Simulation summary

boron at the coincidence-lattice interface between Ru(0001) and the N-terminated (0001̄) face of wurtzite-structure AlN, substituting on the most open Ru site, one solute atom per 0.76 nm², matched at 4:3 surface cells, rotated by 30°, AlN strained by 0.5% and 0.5% | r2SCAN meta-GGA (remark: not checked against measurements; an idealized interface, with no sites tried inside the AlN) | solute trapping energy relative to an interstitial site in bulk Ru, negative if trapped -0.80 eV